First-principles data

low-cristobalite SiO2(101) carrying 4.9 single (Q³) SiOH groups per 100 Å², reaction O-Si(OEt)3* + H → O-Si(OEt)2(OCHMe)* + H2 (hydrogen abstraction by a radical; following O-H* + Si(OEt)4 → O-Si(OEt)3* + EtOH; the grafted Si is bonded to one O of the surface), 1.63 nm² surface cell; RPBE//r2SCAN+rVV10 (remark: not checked against measurements); net energy change from isolated reactants to isolated products -0.39 eV; relative energy of the adsorbed product state before desorption (separated reactants = 0) -0.38 eV; desorption energy of the gaseous byproduct 0.00 eV
F solute at the Σ13 (431)/[-111] symmetrical tilt grain boundary of bcc Mo, A = 1.01 nm² per solute; r2SCAN (remark: not checked against measurements); surface binding energy of the solute relative to a substitutional site in bulk Mo, negative for binding, for the site inherited from the cleaved boundary -5.34 eV